DFT results

MgS in No. 186, (10-10) face, 6.9 Å thick film by DFT (PBEsol) -> VBM depth below vacuum 6.66 eV
ordered Mg0.4Cd0.6Se0.4Te0.6 in No. 119, (100) face, 8.9 Å thick film by HSE06 hybrid DFT -> computed minimum direct band gap 2.396 eV
Magnéli phase Ti6O11 in P-1, Bi substituting for Ti (site 5 of 6), 1 in 12 by r2SCAN+D3(BJ) (remark: doubtful: it includes the strain energy of another functional's geometry) -> substitution energy E_sub 5.93 eV
K2MgCoH6 in No. 147, neutral Li_i, periodic cell with 30 atoms by r2SCAN+rVV10 -> average DOS within approximately ±0.4 eV of the Fermi level 0.239 states/eV per atom